DFT results

H:Si(110) surface, reaction GeCl4(g) + H* → GeCl3* + HCl(g) (exchange with a surface group; the two bonds swap partners) at a surface Si atom, cell area 1.25 nm² by transition-state theory on HSE06-D3(BJ)//r2SCAN+rVV10 with a ωB97M-V cluster correction (remark: not checked against measurements) => lg(r/s⁻¹) per vacant site for reaction from the gas phase at 400 °C and 1 Torr -14.8, lg(r/s⁻¹) per vacant site for reaction from the gas phase at 600 °C and 1 Torr -10.8, lg(r/s⁻¹) per vacant site for reaction from the gas phase at 800 °C and 1 Torr -8.2, lg(r/s⁻¹) per vacant site for reaction from the gas phase at 1000 °C and 1 Torr -6.4, log10(k/s⁻¹) from the adsorbed state at 400 °C -6.5, log10(k/s⁻¹) from the adsorbed state at 600 °C -2.0